compound & symmetry & system & measured & method & ionization potential [eV] \\
\hline
tetragonal Cs2OsCl5Br(100) & I4mm, tetragonal & t_film = 7.3 Å & - & HSE12s & 6.5 \\
InP & P42/mnm & (001) surface, 10.4 Å film & InP (phase not stated): ionisation energy 5.69 eV (photothreshold) & WC & 5.0 \\
CaSn2Te3 & - & film, in (001) orientation,, t_film ≈ 13 Å, surface ∥ parent {110}_cubic, outermost Te → S & - & PBEsol & 5.0 \\
monoclinic RbK2SnSb3(010) & Cm, monoclinic & t_film = 4.3 Å & - & HISS+SOC & 3.3 \\